Calculated properties

Mn$_{3}$(PO$_{4}$)$_{2}$ [P2$_{1}$/c], (100) surface plane | r2SCAN | ionization energy: 6.12 eV
KSrCaYTe$_{4}$ [Imma] | r2SCAN+rVV10 | density: 4.57 g/cm³ | energy above competing phases: 11 meV/atom | cohesive energy: 4.23 eV/atom
BeZr$_{4}$Ta$_{2}$Br$_{12}$ [P$\bar{1}$], (010) surface plane | r2SCAN | adsorption energy of whole H2 in r2SCAN: -0.23 eV
Ga$_{3}$Sb$_{2}$As [Cmc2$_{1}$] | r2SCAN+rVV10 | formation energy: -0.26 eV/atom
PtTi$_{16}$V$_{7}$O$_{40}$ [P$\bar{1}$] | r2SCAN+U (remark: the magnetic order is undecided) | largest atomic moment: 2.03 μB | magnetisation: 0.05 T | lead of parallel spins over the best other order: -3 meV per magnetic atom
MgFe$_{5}$O$_{9}$ [P2$_{1}$/c] | r2SCAN+U | formation energy: -1.79 eV/atom
LiRh$_{3}$O$_{6}$ [Pnma] | r2SCAN (remark: the magnetic order is undecided) | net magnetic moment: 0.00 μB/atom
Be$_{3}$WN$_{4}$ [Pmn2$_{1}$], substitutional vanadium impurity at the Be site | r2SCAN, against HSE06's band edges | defect's donor level, below the conduction-band bottom: 0.98 eV | defect's acceptor level, above the valence-band top: 3.59 eV | depth of V's deepest level: 1.96 eV
Bi$_{2}$HgO$_{4}$ [P$\bar{1}$] | r2SCAN+rVV10 | net magnetic moment: 0.00 μB/atom
Tl$_{3}$(SeO$_{4}$)$_{2}$ [R$\bar{3}$m] | r2SCAN+rVV10 | bulk modulus: 46 GPa
Li$_{3}$N [Pm$\bar{3}$m], H$_\text{i}$ | the study of a defect (r2SCAN, against HSE06's band edges) | defect's formation energy in mid-gap, under the growth that favours it: -0.02 eV
CuIn5S8 [F-43m] | r2SCAN+rVV10 | density: 4.87 g/cm³ | energy above competing phases: -15 meV/atom | cohesive energy: 3.75 eV/atom; vs experiment: Cu0.5In2.5S4 (alloy, spinel, Fd-3m): density = 4.85 g/cm³ (X-ray density)
Ba$_{4}$SbTe$_{2}$Br [I4/mmm] | r2SCAN+rVV10 | formation energy: -1.96 eV/atom
CoPdPt$_{2}$ [P4/mmm], (203) surface plane | r2SCAN | work function: 5.10 eV
Ba$_{3}$Sr$_{3}$Sc$_{2}$Ir$_{2}$O$_{12}$ [R32] | HSE06 | calculated least direct gap: 3.67 eV | calculated band gap with spin-orbit coupling: 3.51 eV
Ge5O(AsO4)6 [P-31c] | r2SCAN+rVV10 | shear modulus: 36 GPa | Young's modulus: 93 GPa